Simulation summary

Calculations on Li<sub>5</sub>AgO<sub>4</sub> (space group Fddd) with DD-r²SCANH with spin-orbit coupling yield a theoretical energy band gap of 4.01 eV.
Experimentally, Bi2O3 (phase not stated) has a band gap of 2.8 eV (n-type). With HSE06 hybrid DFT, we obtain for Bi<sub>2</sub>O<sub>3</sub> (space group Cmcm) a theoretical energy band gap of 3.50 eV.
With HSE06 hybrid DFT, we obtain for SrCa<sub>2</sub>GeI<sub>2</sub> (space group F222) a theoretical energy band gap of 1.13 eV.
With r²SCANh, we obtain for Sr<sub>2</sub>MgCdAs<sub>2</sub>Se (space group R3m) a theoretical energy band gap of 1.89 eV.